{"formula": "Cd3AuMg2Sc2", "sg": "P-4m2, #115", "xc": "r2SCAN", "number of electrons in occupied 3d states per Sc atom": 2.3, "occupied Sc 3d band center relative to the Fermi level [eV]": -1.62, "number of electrons in occupied 5d states per Au atom": 9.7, "occupied Au 5d band center relative to the Fermi level [eV]": -4.95, "number of electrons in occupied 4d states per Cd atom": 9.9, "occupied Cd 4d band center relative to the Fermi level [eV]": -9.27}
{"formula": "Sr2Bi2O2Se3", "sg": "C2/m", "xc": "r2SCAN", "number of electrons in occupied 6s states per Bi atom": 1.8, "mean energy of the filled bismuth 6s states measured from the valence band edge [eV]": -9.98, "number of electrons in occupied 6p states per Bi atom": 1.8, "mean energy of the filled bismuth 6p states measured from the valence band edge [eV]": -3.71, "number of electrons in occupied 2p states per O atom": 5.2, "mean energy of the filled oxygen 2p states measured from the valence band edge [eV]": -3.02}
{"formula": "InO", "sg": "I4/mmm", "xc": "r2SCAN", "number of electrons in occupied 5s states per In atom": 0.8, "mean energy of the filled indium 5s states measured from the valence band edge [eV]": -4.81, "number of electrons in occupied 5p states per In atom": 1.0, "mean energy of the filled indium 5p states measured from the valence band edge [eV]": -2.88, "number of electrons in occupied 2p states per O atom": 4.9, "mean energy of the filled oxygen 2p states measured from the valence band edge [eV]": -3.24}
{"formula": "Rh4Ba3Sb4", "sg": "Immm, #71", "xc": "r2SCAN+rVV10", "number of electrons in occupied 5p states per Sb atom": 3.7, "occupied Sb 5p band center relative to the Fermi level [eV]": -3.11}
{"formula": "CuCaSbSe3", "sg": "P21/m, #11", "xc": "r2SCAN", "number of electrons in occupied 3d states per Cu atom": 9.8, "mean energy of the filled copper 3d states measured from the valence band edge [eV]": -2.09, "number of electrons in occupied 5s states per Sb atom": 2.0, "mean energy of the filled antimony 5s states measured from the valence band edge [eV]": -8.77, "number of electrons in occupied 5p states per Sb atom": 2.4, "number of electrons in occupied 4p states per Se atom": 4.9}
{"formula": "Ni9Nb2Mg", "sg": "P4/mmm, #123", "xc": "r2SCAN", "number of electrons in occupied 4d states per Nb atom": 4.4, "occupied Nb 4d band center relative to the Fermi level [eV]": -4.02, "number of electrons in occupied 3d states per Ni atom": 8.9, "occupied Ni 3d band center relative to the Fermi level [eV]": -2.59}
{"formula": "Sn3PdRh4Sr2", "sg": "P-4m2, #115", "xc": "r2SCAN", "number of electrons in occupied 4d states per Rh atom": 8.6, "occupied Rh 4d band center relative to the Fermi level [eV]": -2.18, "number of electrons in occupied 4d states per Pd atom": 9.3, "occupied Pd 4d band center relative to the Fermi level [eV]": -2.75, "number of electrons in occupied 5s states per Sn atom": 1.5, "occupied Sn 5s band center relative to the Fermi level [eV]": -7.81}
{"formula": "C16H20Cl2NiO10", "sg": "P-1, #2", "xc": "r2SCAN+rVV10", "number of electrons in occupied 3d states per Ni atom": 8.2, "mean energy of the filled nickel 3d states measured from the valence band edge [eV]": -1.23, "number of electrons in occupied 1s states per H atom": 0.6, "mean energy of the filled hydrogen 1s states measured from the valence band edge [eV]": -6.60, "number of electrons in occupied 2p states per C atom": 2.6, "mean energy of the filled carbon 2p states measured from the valence band edge [eV]": -5.28}